Calculated properties

We ran RPBE on r2SCAN geometries on Ga on Co's site in CoSi2 (Fm-3m) (remark: not checked against measurements) and found that its dissolution energy of Ga with elemental bulk Ga and Co as reference states is 2.24 eV. When wurtzite Al₀.₆₇Sc₀.₃₃N with 2.08% Si on the cation sublattice and 2.08% C on the anion sublattice (zero external stress, single Al₃₁Sc₁₆SiCN₄₇ SQS cell, concerted ferroelectric switching via layered hexagonal geometry) is calculated with HSE06 on r2SCAN+rVV10 geometries, the theoretical bandgap energy (at the transition state) is 2.65 eV. When the reaction N-H* + VO(OiPr)3 → N-VO(OiPr)2* + iPrOH (first ligand exchange) on β-phase Si₃N₄(0001) with surface group densities of 6.0 nm⁻² (NH₂) and 6.0 nm⁻² (NH) (lateral cell area of 1.50 nm²) is calculated with RPBE//r2SCAN+rVV10 (remark: r2SCAN+rVV10 missed its lab check on barriers), the activation barrier relative to the adsorbed state is 1.72 eV, the transition state energy with respect to the isolated reactants is 2.05 eV, the reverse activation barrier measured from the adsorbed final state is 1.22 eV and the overall kinetic barrier for reaction and desorption (largest cumulative climb between any state and a later one) is 2.05 eV. We ran LAK on r2SCAN geometries on a Ga atom (bonded to 5 O at 1.86 to 2.02 Å) in amorphous In-Ga-Zn oxide (In:Ga:Zn = 2:3:1) (defect-free, quenched sample 4) (remark: such values missed their lab check; a learned potential made the glass) and found that its quadrupole interaction constant C_Q of the ⁷¹Ga nucleus is 8.7 MHz. When a Ga monovacancy adjacent to a F substitutional on O (V_Ga–F_O) in beta-Ga₂O₃ (Ga site with 4 O neighbours at a mean 1.84 Å and O site with 3 Ga neighbours at a mean 1.91 Å, magnetic moment 1 μ_B at q = -1 and 0 μ_B at q = -2, metastable configuration at q = -1) is calculated with r²SCAN (remark: from an extrapolated curve; such barriers missed their lab check, and real ones can be far lower), the nonradiative electron capture barrier in the Marcus approximation, charge state -1 before capture is 0.61 eV. When an O atom (bonded to 1 In and 2 Ga; 3.49 Å from the defect) at an O vacancy with one H 2.4 Å away (charge -1; as H on metal; the missing O was bonded to 2 In, 1 Ga and 1 Zn; the metals nearest to the vacant site are In at 1.7 Å, Ga at 1.9 Å, Zn at 2.3 Å, In at 2.6 Å and Zn at 3.4 Å) in amorphous 1:3:6 indium-gallium-zinc oxide is calculated with HSE06 on r2SCAN geometries (remark: such values missed their lab check; a learned potential made the glass; it may ionize in a larger cell; metals trap two of the electrons, and in HSE06 such forms are almost never as stable as charge +1), the ¹⁷O NMR quadrupolar coupling parameter C_Q is 4.61 MHz. When monoclinic (P21/c) HfO₂ where Gd and Si occupy 12.5% and 6.25% of the cation sites and compensating vacancies occupy 3.12% of the O sites (zero pressure, one Hf₂₆Gd₄Si₂O₆₂ SQS) is calculated with DFT-LDA (remark: not checked against measurements; the polar phase is strongly distorted), the total energy relative to the ferroelectric orthorhombic phase (Pca21) is -10.0 meV per formula unit. When the reaction Rh(C2H4)2(acac)* → Rh(CH3C(O)CHC(CH2)O)(C2H4)2* + H* on Rh(111) precovered with 10.2 Si per nm² (1.57 nm² cell, acac: acetylacetonate) is calculated with harmonic transition-state theory on rev-vdW-DF2 (remark: this method missed its lab check on clean surfaces' barriers; the surface itself rearranges; may be too fast, as any rise to the separated fragments isn't counted), the log₁₀ of the surface reaction probability per collision from the gas phase at 300 °C is 0.0. When interstitial O near the Si(001)/HfO₂ interface (0.7 Å into the Si from interface 1, the upper (001) face of Si against HfO2, bonded to 2 Si at charge 0, bonded to 1 Hf + 2 Si at charge -2) is calculated with TASK (remark: one site in one model; a metastable level in HSE06; not converged with the cell's size; the same calculation in HSE06 missed its lab check), the -1/-2 CTL with respect to the VBM of Si is 0.31 eV. We ran r2SCAN+rVV10 on a silver adatom on hafnium (0001) (remark: this method missed its lab check on barriers; the slab's magnetism may be an artefact) and found that its lowest hopping diffusion barrier is 0.111 eV. When a Cl atom (in Cl4Ta; bonded to Ta; one of 2 alike) of the adsorbed product of the step O-H* + TaCl5 → O-TaCl4* + HCl on hydroxylated (1̄11) surface of monoclinic HfO₂ with 2.3 terminal and 2.3 bridging OH groups per nm² (at a coverage of 0.76/nm²) is calculated with HSE06 ΔSCF on r2SCAN+rVV10 geometries (remark: not checked against measurements; the product may have lower forms), the core-level Cl 2p3/2 binding-energy shift relative to Cl bonded to Ta in gaseous TaCl₅, a mean over 5 such atoms is -2.32 eV. We ran CCSD(T)//ωB97X-D3(BJ) on the gas-phase dissociation GeH(OMe)3 → Ge(OMe)3 + H (remark: not checked against measurements) and found that its D_0 is 3.57 eV. When gaseous In(C5Me5) (name: (pentamethylcyclopentadienyl)indium) is calculated with binary-encounter-Bethe (BEB) theory on G0W0 levels//ωB97X-D3(BJ) (remark: not checked against measurements), the Maxwell-averaged electron ionisation rate coefficient ⟨σv⟩ at T_e = 2 eV is 1.9e-15 m³/s, the Maxwell-averaged electron ionisation rate coefficient ⟨σv⟩ at T_e = 3 eV is 1.1e-14 m³/s, the Maxwell-averaged electron ionisation rate coefficient ⟨σv⟩ at T_e = 5 eV is 5.5e-14 m³/s and the Maxwell-averaged electron ionisation rate coefficient ⟨σv⟩ at T_e = 10 eV is 2.5e-13 m³/s. We ran r2SCAN ΔSCF on a Ga atom (with a share of the trapped electrons; neighbours O at 1.85, 1.88 and 1.97 Å; nearest metal Ga at 2.65 Å; 1.42 Å from the defect) at an O vacancy (charge 0; the missing O was bonded to 2 Ga and 1 Zn; nearest metals Ga at 1.4 Å, Ga at 1.5 Å, Zn at 2.1 Å, Zn at 3.1 Å and Ga at 3.1 Å) in gallium zinc oxide (amorphous, 2 Ga per 1 Zn) (remark: not checked against measurements; a learned potential made the glass) and found that its core-electron binding energy shift ΔCEBE of Ga 2p from the Ga mean in the defect-free film is -0.40 eV. We ran r²SCAN on interstitial vanadium diffusion in hexagonal Ta₂AlC (tantalum aluminum carbide) (P6₃/mmc, No. 194) (remark: not checked against measurements) and found that its migration energy in the (001) plane is 1.00 eV, its upper bound on the migration barrier for three-dimensional diffusion is 5.84 eV and its dissolution energy of V at the rate-limiting saddle point (reference: bulk vanadium) is 3.42 eV. We ran harmonic transition-state theory on RPBE//rev-vdW-DF2 on CH₃OH* → CH₃* + OH* on CO-precovered Ir(111) (3.9 CO/nm²) (lateral cell area: 1.03 nm²) (remark: the reactant is unbound in this method, so this means little) and found that its log₁₀ of the forward rate constant k_f (s⁻¹) at 200 °C is -8.7, its log₁₀ of the forward rate constant k_f (s⁻¹) at 300 °C is -4.8 and its log₁₀ of the forward rate constant k_f (s⁻¹) at 400 °C is -2.1. We ran GGA-PBEsol on Ru substituting for Al at the coincidence interface of Al-terminated θ-CuAl2(001) with Ti(0001) (solute coverage 1 atom per 1.08 nm², 3:15 coincidence cell, 15° rotation, Ti strained 0.1% and -3.6%) (remark: the same calculation in r2SCAN missed its lab check; an idealized interface, with no sites tried inside the Ti; the partner has distorted; the interface was relaxed in a higher electronic state; the conductor would break within itself first; the fracture surfaces are metastable) and found that its Rice-Wang embrittlement energy per solute atom, signed negative for embrittlers and positive for cohesion enhancers, solute ending up on the Ti fracture surface is 1.27 eV. When the reaction O-H* + SiH3(NiPr2) → O-SiH3* + HNiPr2 (first ligand exchange) on amorphous Al2O3 with 7.2 OH per nm² (1.11 nm² cell) is calculated with r2SCAN+rVV10 (remark: this method missed its lab check on barriers; one patch of a glass that a learned potential made), the activation barrier relative to the adsorbed state is 0.40 eV, the transition state energy with respect to the isolated reactants is -0.51 eV, the reverse activation barrier measured from the adsorbed final state is 0.63 eV and the overall kinetic barrier for reaction and desorption (largest cumulative climb between any state and a later one) is 0.40 eV. We ran rev-vdW-DF2//r2SCAN+rVV10 on the reaction Hf* + 4 F* + 4 Hhfac(g) → Hf vacancy + Hf(hfac)4(g) + 4 HF(g) at a top Hf atom (originally bonded to 6 F) on HfF₄ (1̄11) (A = 1.78 nm² per surface cell) (remark: r2SCAN+rVV10 missed its lab check on which materials etch) and found that its overall energy of reaction per atom etched is 2.05 eV. When the reaction Sn-O-H* + GaMe3 → Sn-O-GaMe2* + CH4 (next cycle's ligand exchange; following O-H* + SnCl4 → O-SnCl3* + HCl and then O-SnCl3* + H2O → O-SnCl2(OH)* + HCl and then O-SnCl2(OH)* + H2O → O-SnCl(OH)2* + HCl and then O-SnCl(OH)2* + H2O → O-Sn(OH)3* + HCl; the grafted Sn is bonded to one O and one OH of the surface) on α-cristobalite SiO₂(101) with a single-silanol density of 4.9 nm⁻² (lateral cell size 1.63 nm²) is calculated with transition-state theory on rev-vdW-DF2//r2SCAN+rVV10 (remark: r2SCAN+rVV10 missed its lab check on barriers; the starting surface has a lower form), the log10 of the rate constant (s⁻¹) for reaction from the adsorbed state at 300 °C is 7.4 and the log10 of the rate constant (s⁻¹) for reaction from the adsorbed state at 400 °C is 8.1. When Cr on Ge's site in rutile GeO2 (P42/mnm) (charge 0, spin 1, about D2h symmetry) is calculated with PBEsol on HSE06 geometries, the N↑ − N↓ summed over all Cr atoms is 1.90 electrons, the N↑ − N↓ summed over all Ge atoms is 0.05 electrons and the N↑ − N↓ summed over all O atoms is 0.06 electrons. When Cr diffusion by exchange with a vacancy in hexagonal Pd₂Si (palladium silicide) (P6̄2m, No. 189) (substitutional on the Pd site, paired with V_Pd) is calculated with optB86b-vdW on r2SCAN geometries (remark: not checked against measurements), the solute–vacancy binding energy (positive = attractive) is 0.09 eV. When Li in an interstitial position (Liᵢ) in tetragonal GaAlSb₂ (gallium aluminum antimonide) (P4̄m2, No. 115) (atomically ordered alloy) is calculated with HSE06 + a hydrogenic model with r2SCAN's band mass (remark: a lower state may be missing; spin-orbit coupling matters here, and is left out; this method missed its lab check), the (1+/0) thermodynamic transition level above the valence band edge is 1.08 eV and the (1+/0) thermodynamic transition level below the conduction band edge is 0.01 eV. We ran r²SCAN on dissolved Pd in HfN (Fm-3m) (rich limits set by the pure elements or spontaneous vacancies, ignoring other compounds) (remark: not checked against measurements) and found that its equilibrium activation energy for diffusion by the interstitial mechanism, relative to its most stable site (Hf-rich limit) is 6.71 eV and its equilibrium activation energy for diffusion by the interstitial mechanism, relative to its most stable site (N-rich limit) is 7.60 eV.